Computed values

compound & space group & system & functional & result \\
\hline
Sn2Si5 & R3m & - & DFT (LDA) & density of states N(E) averaged over approximately E_F ± 0.4 eV 0.062 states/eV per atom \\
ordered Ge1.5Si1.5N4 & C2 & neutral Ge-site vacancy (VGe) (site 1 of 2), periodic cell with 28 atoms & optB88-vdW & theoretical largest energy gap near the Fermi level 2.360 eV; theoretical energy separation between the highest filled and lowest empty states 0.000 eV \\
hexagonal Na3Bi(0001) surface & P63/mmc & thickness t = 14.4 Å & DFT (LDA) & E_vac − E_CBM 2.90 eV \\
Cd1 Na2 Sn1 Te4(1 0 0) surface & I-42m & thickness t = 8.2 Å & HSE06@PBE & theoretical direct band gap 1.753 eV \\